Computed values

When AlMg (space group P4/mmm, no. 123) is calculated with DFT (PBEsol) (remark: doubtful), the relative energy vs. R-3m ordering is -33.63 meV/atom.